| Crystal | Functional | Bond length r(V–Cl) (reactant 1, reacting bond) [Å] | BO_Mayer(V–Cl) of the reacting bond in reactant 1 | First reactant's Hirshfeld charge on vanadium [e] | Al–H interatomic distance for the bond undergoing reaction in the second reactant [Å] | Mayer bond order of the reacting Al-H bond in the second reactant | Hirshfeld (stockholder) charge of aluminum in the second reactant [e] |
|---|---|---|---|---|---|---|---|
| ligand-exchange pathway from VCl4 + AlH(CH3)2 to VHCl3 + Al(CH3)2Cl in the gas phase | ωB97X-D3(BJ) | 2.12 | 1.20 | 0.34 | 1.59 | 0.94 | 0.55 |